Simulation summary

At the r2SCAN meta-GGA level, O-site H (H_O) in a low-density amorphous InGaZnO4 model (4.75 g/cm³) (charge +1, H coordinated by Zn at 1.74 Å and In at 1.77 Å, nearest-neighbour O of H at 2.77 Å) (remark: a learned potential made the glass; this method's wavenumbers just missed their lab check) shows a highest H vibrational frequency in the harmonic approximation of 1710 1/cm and a q_Bader(H) of -0.37 e.